First-principles data

At the HSE06 on r2SCAN geometries level, an O atom (bonded to 2 In and 2 Zn; 3.31 Å from the defect) at an O vacancy (charge +2; the missing O was bonded to 2 In and 1 Zn; nearest metals Zn at 2.3 Å, In at 2.3 Å, In at 2.5 Å, Zn at 3.0 Å and Zn at 3.1 Å) in non-crystalline In-Zn oxide of metal composition In:Zn = 5:1 (remark: such values missed their lab check; a learned potential made the glass) shows a quadrupole coupling C_Q of ¹⁷O of 2.66 MHz.